Computed values

crystal	system	theory	remark	result
a Si dangling bond (backed by two Si and one O) near the interface of SiO2 on Si0.75Ge0.25(001) strained to Si	0.7 Å into the Si0.75Ge0.25 from interface 2, total charge -1, reaction: Si-H + H in a bond of the channel → bare Si + H2	HISS	one path at one site in one model; the bonds that change differ from those named; the same calculation in HSE06 missed its lab check	energy of the initial state relative to the neutral dangling bond alone, H2 in the gas and an electron at the conduction edge of Si0.75Ge0.25 -0.08 eV; energy of the transition state relative to the neutral dangling bond alone, H2 in the gas and an electron at the conduction edge of Si0.75Ge0.25 1.14 eV
threefold-coordinated Si with back bonds to one Ge, one O and one Si near the interface of HfO2/SiO2 on Si-strained Si0.75Ge0.25(001)	0.6 Å into the Si0.75Ge0.25 from interface 1, the upper (001) face of Si0.75Ge0.25 against SiO2, total charge -1, reaction: Si-H + H in a bond of the channel → bare Si + H2	HISS	one path at one site in one model; the bonds that change differ from those named; an end point may not be fully relaxed; the same calculation in HSE06 missed its lab check	energy of the initial state relative to the neutral dangling bond alone, H2 in the gas and an electron at the conduction edge of Si0.75Ge0.25 1.01 eV; energy of the final state relative to the neutral dangling bond alone, H2 in the gas and an electron at the conduction edge of Si0.75Ge0.25 -0.01 eV